- cubic V6SiAs (#200): LAK N(E) within ~0.2 eV of EF 1.015 states/eV per atom
- A15 Nb3In, ε_biax = +1% in the (110) plane: BLYP N(E) within ~0.2 eV of EF 1.553 states/eV per atom, elastic strain energy -1.957 meV atom⁻¹, average in-plane stress (tensile positive) -0.431 GPa
- cubic NbCoNiAl (#216): PBEsol+SOC N(E) within ~0.2 eV of EF 0.996 states/eV per atom, largest on-site spin moment 0.545 Bohr magnetons, largest single-atom μ_orb (magnitude) 0.027 Bohr magnetons
- triclinic ScO2 (#2), +3% axial strain along [001] at fixed cross-section: HSE03 N(E) within ~0.2 eV of EF 0.153 states/eV per atom, elastic strain energy 6.689 meV atom⁻¹, uniaxial stress σ (positive in tension) 6.226 GPa
- rhombohedral LaCo2Al (#166), same cell size and shape as LaPd2Al: DFT-PBEsol N(E) within ~0.2 eV of EF 1.152 states/eV per atom, Fermi-surface average of vF 2.188 10⁵ m/s, spin polarization ratio near the Fermi energy -31.31 %, largest on-site spin moment 0.794 Bohr magnetons
- orthorhombic TaCoIrAl (#47), same cell size and shape as TaRuIrAl: DFT (r2SCAN) N(E) within ~0.2 eV of EF 0.358 states/eV per atom, Fermi-surface average of vF 5.207 10⁵ m/s, spin polarization ratio near the Fermi energy 55.96 %, largest on-site spin moment 1.579 Bohr magnetons
- tetragonal ScCuMnGe2 (#119): DFT-PBEsol N(E) within ~0.2 eV of EF 0.603 states/eV per atom, spin polarization ratio near the Fermi energy -12.82 %, arithmetic mean of the Voigt and Reuss shear moduli 45.48 GPa, aggregate Young's modulus Y (VRH) 120.2 GPa, single-crystal elastic constant C11 149.1 GPa, single-crystal elastic constant C12 84.30 GPa
- tetragonal AgIn (#141): DFT (LDA) N(E) within ~0.2 eV of EF 0.333 states/eV per atom, Fermi-surface average of vF 11.24 10⁵ m/s
- Pd4AuSn (C2/m), -0.75% uniaxial strain along [001]: DFT (r2SCAN) N(E) within ~0.2 eV of EF 0.382 states/eV per atom, elastic strain energy 0.287 meV atom⁻¹, uniaxial stress σ (positive in tension) -0.799 GPa
- tetragonal WNi6Zn (#123), ε_biax = +2% in the (001) plane: TM N(E) within ~0.2 eV of EF 0.341 states/eV per atom, elastic strain energy 8.238 meV atom⁻¹, average in-plane stress (tensile positive) 5.373 GPa
- MoV2TaC4 (R3m): DFT (r2SCAN) N(E) within ~0.2 eV of EF 0.419 states/eV per atom
- tetragonal Ti4IrPt (#123): DFT (r2SCAN) N(E) within ~0.2 eV of EF 0.487 states/eV per atom, direction-averaged Drude plasma frequency 4.372 eV, in-plane Drude plasma frequency 4.775 eV, c-axis Drude plasma frequency 3.425 eV, directionally averaged resistivity–mean free path product 12.82 10⁻¹⁶ Ω m², in-plane ρλ product 10.94 10⁻¹⁶ Ω m²
- tetragonal ScHfZnCd (#99): MS0 N(E) within ~0.2 eV of EF 0.724 states/eV per atom, Fermi-surface average of vF 2.848 10⁵ m/s
- TaZn2Al (P4/mmm): DFT-PBEsol N(E) within ~0.2 eV of EF 0.231 states/eV per atom, arithmetic mean of the Voigt and Reuss shear moduli 92.03 GPa, aggregate Young's modulus Y (VRH) 228.0 GPa, single-crystal elastic constant C11 257.1 GPa, single-crystal elastic constant C12 88.41 GPa, single-crystal elastic constant C13 93.17 GPa
- Y3GeTe2 (P-3m1): HISS+SOC N(E) within ~0.2 eV of EF 0.290 states/eV per atom
- tetragonal Ta3ZrW2 (#123): r²SCAN+SOC N(E) within ~0.2 eV of EF 0.909 states/eV per atom
- tetragonal TiCu3Ga4 (#123): rVV10 N(E) within ~0.2 eV of EF 0.524 states/eV per atom
- tetragonal Ti4Cr (#87), +3% equibiaxial strain in (001), other strain components zero: BLYP N(E) within ~0.2 eV of EF 1.458 states/eV per atom, elastic strain energy 21.24 meV atom⁻¹, average in-plane stress (tensile positive) 6.386 GPa
- tetragonal ordered Hf0.5Zr0.5AgCuAl (#115): WC N(E) within ~0.2 eV of EF 0.343 states/eV per atom
- tetragonal ZrAl2Ga (#123), same cell size and shape as ZrZn2Ga: DFT-PBEsol N(E) within ~0.2 eV of EF 0.431 states/eV per atom, Fermi-surface average of vF 7.335 10⁵ m/s, direction-averaged Drude plasma frequency 6.929 eV, in-plane Drude plasma frequency 6.751 eV, c-axis Drude plasma frequency 7.274 eV, directionally averaged resistivity–mean free path product 9.165 10⁻¹⁶ Ω m²
- hexagonal Sc4SnN2S (#187): vdW-DF2 N(E) within ~0.2 eV of EF 0.402 states/eV per atom
- rhombohedral Hf2CS (#160): DFT-PBEsol N(E) within ~0.2 eV of EF 0.107 states/eV per atom, arithmetic mean of the Voigt and Reuss shear moduli 137.8 GPa, aggregate Young's modulus Y (VRH) 332.9 GPa, direction-averaged Drude plasma frequency 1.674 eV, in-plane Drude plasma frequency 1.820 eV, directionally averaged resistivity–mean free path product 80.71 10⁻¹⁶ Ω m²
- monoclinic SnMoS4 (#8), ε_biax = +1.5% in the (100) plane: TM N(E) within ~0.2 eV of EF 0.324 states/eV per atom
- hexagonal Mg4IrAuIn2 (#187): DFT (r2SCAN) N(E) within ~0.2 eV of EF 0.344 states/eV per atom
- tetragonal ZrMn2 (#139): hybrid DFT (HSE06) N(E) within ~0.2 eV of EF 0.776 states/eV per atom, Fermi-surface average of vF 3.733 10⁵ m/s
- rhombohedral Sr2PtAl (#160), +2% axial strain along [11-20] at fixed cross-section: BEEF-vdW N(E) within ~0.2 eV of EF 0.854 states/eV per atom, Fermi-surface average of vF 4.116 10⁵ m/s, elastic strain energy 1.962 meV atom⁻¹, uniaxial stress σ (positive in tension) 0.902 GPa
- Ta2Se (P4/nmm), +2% biaxial strain in the (001) plane: rVV10 N(E) within ~0.2 eV of EF 0.639 states/eV per atom, elastic strain energy 13.71 meV atom⁻¹, average in-plane stress (tensile positive) 5.684 GPa
- tetragonal PdCuGa2 (#123): DFT (r2SCAN) N(E) within ~0.2 eV of EF 0.206 states/eV per atom, Fermi-surface average of vF 11.75 10⁵ m/s
- tetragonal Rh5Ni (#123), -2% uniaxial strain parallel to [001]: hybrid DFT (HSE06) N(E) within ~0.2 eV of EF 0.835 states/eV per atom, elastic strain energy 4.565 meV atom⁻¹, uniaxial stress σ (positive in tension) -5.526 GPa
- tetragonal Ta2SiP3 (#115), same cell size and shape as Hf2SiP3: DFT (LDA) N(E) within ~0.2 eV of EF 0.305 states/eV per atom
- tetragonal TiMo3C2N2 (#139): DFT (r2SCAN) N(E) within ~0.2 eV of EF 0.585 states/eV per atom
- Heusler ScPd2Sn (Fm-3m): DFT (LDA) N(E) within ~0.2 eV of EF 0.484 states/eV per atom, Fermi-surface average of vF 4.855 10⁵ m/s